Computed values

| Formula | System | Method | Remark | P 2p3/2 chemical shift referenced to the phosphorus atom bonded to 3 H in the free PH₃ molecule [eV] | Initial-state contribution to the P 2p3/2 core-level shift relative to P bonded to 3 H in gas-phase PH₃ [eV] | Final-state component ΔE_final of the P 2p3/2 shift from P bonded to 3 H in PH₃ gas [eV] |
|---|---|---|---|---|---|---|
| Al₂O₃ (amorphous, bare surface) | P atom (bonded to 3 H, and to Al of the surface) of intact adsorbed PH3, at a coverage of 0.90/nm² | r²SCAN ΔSCF on r²SCAN+rVV10 geometries | not checked against measurements; one small patch, and a learned potential made the glass | 0.93 | 2.27 | -1.34 |